First-principles data

Compound & Case & Functional & Remark & d$_{min}$(Mo–Mo) [Å] & Longest Mo–Mo bond length [Å] & Mo(surface)-C(adsorbate) bond distance [Å] \\
\hline
bare Mo(110) & surface Mo atom (bonded to 10 Mo, and to C of the adsorbate; level with the adsorbate-free surface's top heavy atom) beside intact adsorbed Pt(MeCp)Me3, coverage 0.89 per nm² & r2SCAN+rVV10 & partly dissociated, with a bond stretched by over 18% & 2.64 & 3.16 & 2.41 \\